[DFT (LDA)] ordered Sn₀.₅Ge₀.₅S in #31 (remark: without LO-TO splitting): top zone-centre optical mode = 304 1/cm
[DFT-PBEsol] ReTa in #65 (remark: without LO-TO splitting): top zone-centre optical mode = 208 1/cm